DFT results

When HfWS2Te2 (space group P-6m2) is calculated with HSE06 hybrid DFT, the computed E_g is 0.00 eV.
When Bi3SbS3Te3 (space group Pm) (-0.8% uniaxial strain along [010]) is calculated with DFT-LDA, the computed E_g is 0.43 eV.
We ran HSE06 hybrid DFT on CsCl-type TiCo (+3% biaxial strain in the (110) plane, other dimensions held) (remark: doubtful) and found that its computed E_g is 0.00 eV. Measurements on unstrained TiCo (Pm-3m) find a band gap of 0 eV (a metal, no gap).
We ran GW (G0W0 from r2SCAN) on AuAlSe2 (space group P4_2/m) (on the lattice of AgAlSe2) and found that its computed E_g is 4.29 eV.